First-principles data

Formula & Symmetry & Theory & Calculated E_gap [eV] \\
\hline
MgInGaTe4 & I-4 & mTASK & 2.01 \\